trigonal NiAl2 (space group P-3m1, No. 164), uniaxial [0001] strain of -0.8% | PET-MAD-S 1.6 (machine-learned potential) | lowest optical phonon at the zone centre (negative if imaginary): 191.8 cm⁻¹
zinc-blende CdTe (space group F-43m), +3.6% uniaxial strain along [001] | DFT (PBEsol) | density: 5.846 g/cm³ | mean distance to the nearest neighbour: 2.810 Å | shortest distance from Te to its first shell of neighbours: 2.810 Å | longest distance from Te to its first shell of neighbours: 2.810 Å | mean transverse strain: -1.415 %; vs measured: unstrained CdTe (F-43m): density = 5.8 g/cm³ (approximate, rounded value)